Simulation summary

According to r2SCAN+rVV10, monoclinic MgLi2B4C4 (C2/m) has a crystal density of 2.32 g/cm³, a formation energy with respect to competing phases of 8 meV atom⁻¹ and an atomization energy per atom of 5.90 eV atom⁻¹.
According to r2SCAN, the (211) tetragonal Bi2Zr surface (I4/mcm) has a surface formation energy of 0.83 J/m2.
According to r2SCAN+rVV10, Ga2S3 (P63cm) has a minimum CB to CB+1 separation ΔE_min around the CBM of 0.28 eV, a lightest principal electron mass of 0.30 m0, a maximum directional electron effective mass of 0.54 m0, a magnitude of the exchange splitting of the conduction band edge of 0.00 eV, a splitting between the lowest and next conduction bands at the conduction band minimum of 0.36 eV and a minimum VB1–VB2 splitting over states near the VBM of 0.00 eV.
According to derived from HSE06, and from the study of doping limits (r2SCAN, against HSE06's band edges), tetragonal Al5BeZn5Mg4Li4NaTe20 (I-4) has a doping-limit window width of 0.41 eV.